| formula | space group | case | functional | remark | E_vac − E_VBM [eV] |
|---|---|---|---|---|---|
| monoclinic CoTiRhSe₄(010) | Cm | t_film = 5.2 Å | HSE | - | 5.49 |
| monoclinic ScBiSe₃(010) | P2₁/m | t_film = 5.9 Å | r²SCAN | - | 5.13 |
| BaZnO2 | Pna21 | (100) surface, 12.6 Å film | r²SCAN+D3(BJ) | - | 2.84 |
| AgCuGeSe3 | Cc | (010) surface, 6.0 Å film | HSE | - | 5.68 |
| niobium trisulfide-I | - | 2D sheet, 2-layer | r²SCAN+D3(BJ) | - | 5.02 |
| tetragonal Cs₂CuAuCl₆(100) | I4/mmm | t_film = 10.7 Å | optB88-vdW | - | 5.96 |
| trigonal Ga₄NP₃(112̄0) | P3m1 | t_film = 3.7 Å | HSE | - | 6.29 |
| rhombohedral cesium calcium iodide(101̄0) | R3̄c | t_film = 5.0 Å | GGA-PBEsol | - | 6.42 |
| rhombohedral CaZrNi₂Sb₂(112̄0) | R3m | t_film = 6.5 Å | DFT-LDA | - | 4.13 |
| gallium dibromide | - | slab model of the (001) surface, approx. thickness 10 Å, Cl instead of the outermost Br | rev-vdW-DF2 | - | 7.05 |
| CsNaPo | P4/nmm | (100) surface, 10.7 Å film | HSEsol | - | 3.95 |
| monoclinic Na₂Tl₃Br₅(100) | C2/m | t_film = 12.7 Å | GGA-PBEsol | - | 5.62 |
| monoclinic LaMoO₄(010) | C2/c | t_film = 17.2 Å | r²SCAN | - | 3.57 |
| tetragonal Tl₂MnSiSe₄(100) | I4̄2m | t_film = 4.0 Å | r²SCAN | not the ground state | 5.25 |
| orthorhombic CsK₂Cl₃(010) | Immm | t_film = 13.1 Å | GGA-PBEsol | - | 6.03 |
| Cu2SnBr6 | - | sheet | HISS | - | 7.24 |
| Mg2HfO4 | C2/m | (100) surface, 15.8 Å film | HSE | - | 7.34 |
| monoclinic Zr₂TiS₄Se₂ | Cm | 2D sheet, layer count 1 | HSE06+D3(BJ) | doubtful | 6.39 |
| indium monotelluride | - | 2D sheet | HISS | - | 5.99 |
| trigonal Zn₃S₂Se(101̄0) | P31m | t_film = 17.3 Å | DFT-LDA | - | 5.89 |
| GaVO4 | Cmcm | (110) surface, 13.8 Å film | SOGGA | - | 4.16 |
| cubic thallium hexafluorogermanate(110) | Fm3̄m | t_film = 9.0 Å | WC | - | 7.77 |
| orthorhombic silver aluminate(100) | Pna2₁ | t_film = 10.7 Å | HISS+SOC | - | 6.51 |
| LiAlP2S6 | C2/c | sheet, 1 layer | mBEEF | - | 7.05 |
| orthorhombic Sc₄GaN₅(010) | Immm | t_film = 6.7 Å | HSE | - | 4.30 |
| CaMgF4 | C2/c | (110) surface, 9.6 Å film | HSE | - | 8.79 |
| rhombohedral PdNiF₆(101̄0) | R3̄ | t_film = 5.7 Å | GGA-PBEsol | - | 7.85 |
| orthorhombic SnGe₅(110) | Cmc2₁ | H-terminated 12.3 Å slab | vdW-DF-C09 | - | 4.36 |
| InAl3P2Sb2 | P3m1 | (11-20) surface, 4.2 Å film | GGA-PBEsol | - | 5.50 |
| rhombohedral CsICl₆(112̄0) | R3̄m | t_film = 15.0 Å | DFT-LDA | - | 7.29 |
| cubic SrLaAuGe(110) | F4̄3m | t_film = 5.3 Å | HISS+SOC | - | 3.10 |
| monoclinic ZnPSeS₂ | C2/m | 2D sheet, 2-layer | r²SCAN+D3(BJ) | - | 6.09 |